Simulation summary

N3 Nb4 in I4/mmm, Cu_{Nb}, energetically preferred site among the inequivalent ones
functional: PBEsol on r2SCAN geometries
remark: not checked against measurements
defect formation energy of dissolved Cu, chemical potentials fixed by bulk Cu and bulk Nb: 2.69 eV

amorphous SiO2 on amorphous InGaZnO4, Si atom (bonded to 4 O at 1.60 to 1.62 Å; 3.8 Å into the amorphous SiO2 from the interface) in a stack
functional: PBEsol ΔSCF on HSE06 geometries
remark: atoms' shifts narrowly missed their lab check; one small model of the interface; the frozen core made Si's shifts 12% too large in test molecules
Si 2p chemical shift from the average binding energy in the bulk-like region of the amorphous SiO2: -0.03 eV
initial-state Si 2p core-level shift with respect to the average line position inside the a-SiO2: 0.02 eV
Si 2p final-state shift vs. the mean BE inside the a-SiO2 layer: -0.05 eV

ZnF2 (110) surface, reaction Zn(OCH3)* + F* + CH3OH(g) → Zn(OCH3)2* + HF(g) at a top Zn atom (originally bonded to 5 F), 1.65 nm² supercell
functional: r2SCAN+rVV10
remark: not checked against measurements
ΔE_rxn for the ligand-uptake step: 0.15 eV

an isolated pair of neutral Os and Pt atoms, lowest electronic state found, spin-unrestricted
functional: scalar-relativistic r2SCAN
N↑ − N↓ at 0.45 Å separation: 0.00
N↑ − N↓ at 0.5 Å separation: 2
N↑ − N↓ at 0.6 Å separation: 2
N↑ − N↓ at 0.7 Å separation: 4
N↑ − N↓ at 0.8 Å separation: 4
N↑ − N↓ at 0.9 Å separation: 4

Σ9 (110) twist grain boundary in fcc Al
functional: DFT-r2SCAN
d_min(Al-Al): 2.57 angstrom

β-carborundum, nearest-neighbor V_{C}–V_{C} pair, 3C polytype, charge +1, spin 1/2, about Cs symmetry, nucleus: Si with 4 C at 1.88 to 1.89 Å, 3.05 Å from the atom with the most spin, mean of 2 alike
functional: r2SCAN on HSE06 geometries
remark: the isotropic part lacks core polarization
²⁹Si isotropic hyperfine coupling constant: -18.2 MHz
silicon-29 dipolar hyperfine coupling constant (A∥ − A_iso)/2: -2.46 MHz

reaction W(CH3C(CH2)(CH3)N)((CH3)3CN)(N(CH3)2)2* → W((CH3)3CN)(N(CH3)2)2* + CH3C(CH2)(CH3)N* on Si-terminated tetragonal WSi2(112)
functional: r2SCAN+rVV10//rev-vdW-DF2
remark: the same calculation in rev-vdW-DF2 missed its lab check
energy barrier for the surface reaction from the adsorbed initial state: 1.61 eV

monoclinic (P21/c) HfO2 with La on 6.25% of the cation sites and compensating vacancies on 1.56% of the O sites, clamped to the polar phase's (001) plane at -3% biaxial strain, in its own lowest orientation, one quasi-random Hf30La2O63 cell
functional: DFT-PBEsol
remark: not checked against measurements
calculated band gap Eg (counting any defect levels): 3.63 eV

CH2CHCHCH surface species on an MoSi2(112) slab (tetragonal, Si-terminated)
functional: RPBE//rev-vdW-DF2
remark: the same calculation in rev-vdW-DF2 missed its lab check
E_f (vs. CH4(g), H2(g)): 4.52 eV

wurtzite Al0.67Sc0.33N with Hf on 6.25% of the cation sites and compensating vacancies on 2.08% of the cation sites, stress-free, one quasi-random Al28Sc16Hf3N48 cell, single domain
functional: DFT (LDA)
remark: not checked against measurements
elastic modulus C11: 287 GPa
elastic modulus C12: 160 GPa
elastic modulus C13: 139 GPa
elastic modulus C33: 165 GPa
elastic modulus C44: 104 GPa

gas-phase dissociative ionization e⁻ + tBuNHNH2 → (CH3)2CNHNH2⁺ + CH3 + 2 e⁻, parent molecule: tert-butylhydrazine
functional: PBE0-D3(BJ)//ωB97X-D3(BJ)
thermochemical threshold Eth(0 K): 8.39 eV

fcc iridium, Ga_{Ir}
functional: DFT-PBEsol
remark: this method missed its lab check
ΔE^f (hydrostatic, ΔV/V0 = -1.5%): -3 meV
ΔE^f (hydrostatic, ΔV/V0 = +1.5%): -4 meV
formation energy relative to the unstrained crystal at -2% biaxial strain in the (111) plane: -48 meV
formation energy relative to the unstrained crystal at +2% biaxial strain in the (111) plane: -48 meV
ΔE^f (σ ∥ [100], ε = -1%): -5 meV
ΔE^f (σ ∥ [100], ε = +1%): -6 meV

amorphous mixed oxide of indium, gallium and zinc in the atomic proportions 3:1:2, Ga atom (with a share of the trapped electrons; neighbours O at 1.85, 1.88 and 1.91 Å; nearest metal Zn at 2.72 Å; 1.71 Å from the defect) at an O vacancy (charge 0; the missing O was bonded to 1 In, 1 Ga and 2 Zn; nearest metals Ga at 1.7 Å, Zn at 1.8 Å, Zn at 1.9 Å, In at 2.6 Å and Ga at 3.3 Å)
functional: LAK ΔSCF on r2SCAN geometries
remark: not checked against measurements; a learned potential made the glass
Ga 2p core-level binding energy shift relative to the Ga average in the defect-free film: -0.14 eV

an isolated pair of neutral Cu and Mo atoms, lowest electronic state found, relative to the separate atoms
functional: scalar-relativistic MP2
remark: not checked against measurements
interaction energy at a separation of 0.3 Å: 7829.2 eV
interaction energy at a separation of 0.35 Å: 5262.9 eV
interaction energy at a separation of 0.4 Å: 3653.7 eV
interaction energy at a separation of 0.45 Å: 2602.7 eV
interaction energy at a separation of 0.5 Å: 1911.0 eV
interaction energy at a separation of 0.6 Å: 1034.9 eV

amorphous SiBCN with 8 at.% H (Si28B24N54C8H10 model), reaction Si-N + NH3 → Si-NH2 + H-N of one molecule with one Si-N bond, at one 1.74 Å bond picked as typical, with the attacked Si bonded to 4 N, and the leaving N to 1 B and 2 Si at angles of 116° and 121° to the bond, with the molecule beside it, before it reacts
functional: r2SCAN+rVV10
remark: the glass is a bond-switching model; other bonds change too
distance between the attacked Si and the leaving N: 1.79 angstrom
distance between the attacked Si and the N of the molecule: 1.99 angstrom
d(N_molecule–H_transferred): 1.02 angstrom
internuclear distance r from the migrating H to the leaving-group N: 2.65 angstrom

amorphous SiO2 surface bearing 4.1 OH groups per nm², tetrakis(dimethylamido)hafnium adsorbed on a full inhibitor layer of butylphosphonic acid (bound by BuPO3H2 + OH* → PC4H10O3* + H2O; 3.4 per nm²), surface cell area 1.45 nm²
functional: rev-vdW-DF2//r2SCAN+rVV10
remark: not checked against measurements; one patch of a glass that a learned potential made; the slab has a lower form
energy of molecular adsorption, with negative values meaning bound: -0.71 eV